DFT results

Task: estimate the DFT-r2SCAN result for MnNi3S4 (space group P-43m).
Answer: Poisson's ratio (Hill) 0.295, aggregate compressional wave velocity V<sub>P</sub> 5.241 km s⁻¹, v<sub>t</sub> (polycrystal) 2.824 km s⁻¹ and Debye temperature from elastic wave velocities 367.7 K

Q: What does DFT-HSE06 give for Ba<sub>2</sub>Nb<sub>5</sub>O<sub>9</sub> (barium niobium oxide) (space group No. 123) (biaxial ε<sub>∥</sub> = +0.75%, (100) plane)?
A: The mean density of states in a window of roughly ±0.4 eV centred on E<sub>F</sub> is 0.113 states/eV per atom, the total energy per atom referenced to zero strain is 1.982 meV atom⁻¹ and the mean in-plane stress σ<sub>∥</sub> (positive = tensile) is 3.103 GPa.

Q: What does PET-MAD-S 1.6+D3(BJ) (machine-learned potential) give for CBrN (space group No. 129)?
A: The cell volume per atom is 23.0 Å³/atom.

Task: estimate the rVV10 result for C<sub>16</sub>H<sub>20</sub>S<sub>2</sub> (space group No. 2) (remark: doubtful: the cell isn't fully relaxed).
Answer: CBM effective mass 2.78 m0

Task: estimate the DFT-PBEsol result for ordered Ca2Cu2Te0.5S0.5Se2 (space group P-1).
Answer: calculated band gap 0.62 eV

Q: What does DFT-PBEsol give for MoRu intermetallic (space group No. 221)?
A: The magnetization M is 0.12 Bohr magnetons per atom.

Q: What does PBEsol+D3(BJ) give for C<sub>18</sub>H<sub>12</sub>CuS<sub>12</sub> (space group No. 2) (biaxial ε<sub>∥</sub> = +0.75%, (010) plane)?
A: The calculated band gap is 0.00 eV.

Task: estimate the DFT-PBEsol result for Rb<sub>4</sub>AuH<sub>3</sub> (rubidium gold hydride) (space group No. 69).
Answer: formation enthalpy -0.13 eV atom⁻¹

Task: estimate the DFT-HSE06 result for TiMo<sub>2</sub>Si<sub>2</sub>C<sub>5</sub> (space group No. 156).
Answer: mean density of states in a window of roughly ±0.2 eV centred on E<sub>F</sub> 0.265 states/eV per atom

Task: estimate the AM05 result for VMn2Ge (space group P4/mmm) (+2.4% biaxial strain in the (100) plane, other dimensions held).
Answer: magnetization M 0.24 Bohr magnetons per atom

Q: What does DFT-PBEsol give for WRh<sub>7</sub> intermetallic (space group No. 225)?
A: The compression modulus is 307 GPa.

Q: What does DFT-HSE06 give for MoW<sub>3</sub>Rh<sub>8</sub> intermetallic (space group No. 6)?
A: The calculated band gap is 0.00 eV.

Task: estimate the HSE12s result for Mn<sub>3</sub>Fe<sub>2</sub>IrSi<sub>6</sub> (manganese iron iridium silicide) (space group No. 12).
Answer: calculated band gap 0.00 eV

Q: What does DFT-r2SCAN give for magnesium orthogermanate (space group No. 12) (remark: doubtful)?
A: The hole effective mass (harmonic mean over directions) is 3.663 m0.

Task: estimate the PET-OMat-S (machine-learned potential) result for InAl<sub>3</sub>SbAs<sub>3</sub> (space group No. 1).
Answer: formation enthalpy -0.32 eV atom⁻¹

Q: What does DFT-r2SCAN give for PtRu8 (space group I4/mmm)?
A: The formation enthalpy is 0.07 eV atom⁻¹.

Q: What does DFT (LDA) give for RuCu<sub>3</sub>Al<sub>8</sub> intermetallic (space group No. 21) (biaxial ε<sub>∥</sub> = +1.2%, (010) plane)?
A: The mean density of states in a window of roughly ±0.4 eV centred on E<sub>F</sub> is 0.411 states/eV per atom.

Q: What does vdW-DF2 give for AgBiSiSe<sub>4</sub> (space group No. 1) (remark: doubtful: it includes the strain energy of another functional's geometry)?
A: The formation enthalpy is -0.18 eV atom⁻¹.

Task: estimate the HSE06+D3 result for α-krypton difluoride (pressurized to 2 GPa).
Answer: calculated band gap 5.22 eV

Task: estimate the OFR2 result for Mn<sub>2</sub>Cu<sub>3</sub>Ge (manganese copper germanide) (space group No. 194) (remark: not the ground state).
Answer: magnetization M 1.29 Bohr magnetons per atom

Q: What does optPBE-vdW give for Hf<sub>4</sub>MnFe<sub>3</sub> intermetallic (space group No. 123) (pressurized to 2 GPa)?
A: The magnetization M is 0.00 Bohr magnetons per atom.

Q: What does rev-vdW-DF2 give for Ge<sub>2</sub>Bi<sub>2</sub>S<sub>5</sub> (space group No. 156) (P3m1 chemical order, 43% hetero-pairs)?
A: The cell volume per atom is 23.5 Å³/atom.

Task: estimate the DFT-HSE06 result for Pb<sub>6</sub>SnO<sub>8</sub> (lead tin oxide) (space group No. 225).
Answer: formation enthalpy -1.01 eV atom⁻¹

Q: What does DFT-HSE06 give for In<sub>3</sub>Ga<sub>2</sub>As<sub>3</sub>Sb<sub>2</sub> (space group No. 44) (uniaxial [010] strain of -1.5%)?
A: The calculated band gap is 0.28 eV.